Computed values

SCAN+rVV10 run on Hf3Ru3GeSi2 in P-62m finished: density of states within about 0.2 eV of the Fermi level = 0.413 states/eV per atom
vdW-DF run on Ca2PdAu3In2 in P3m1 finished: density of states within about 0.2 eV of the Fermi level = 0.469 states/eV per atom
TPSS run on V4MnIr5 in P4/mmm finished: density of states within about 0.2 eV of the Fermi level = 1.133 states/eV per atom, spin polarisation near the Fermi level = 6.86 %, largest spin moment on one atom = 2.986 μB
r2SCAN+rVV10 run on Ru5InAl4 in P4/mmm finished: density of states within about 0.2 eV of the Fermi level = 0.822 states/eV per atom